At the PBE+D3(BJ) level, AuGaCl$_4$ (#12) shows an average volume per atom of 24 Å3/atom. According to DFT-PBEsol, MnFePd$_3$Ni$_3$ (#25) (+2.4% uniaxial strain along [001]) has a length of lattice vector a of 3.663 Å, a unit cell dimension b of 3.695 Å, a c of 7.453 Å, a density of 9.978 g/cc, a mean NN distance of 2.573 Å and a shortest Pd–X distance (X in the first shell) of 2.563 Å. According to HSE06@PBE, Sr2AgInO4 (P4/mmm) has a calculated direct band gap of 3.196 eV. At the MACE-MPA-0 (machine-learned potential) level, PdPtS2 (Pmmm) (Pmmm order with 67% unlike pairs) shows a relative energy vs. Pmm2 ordering of -5.632 meV atom⁻¹.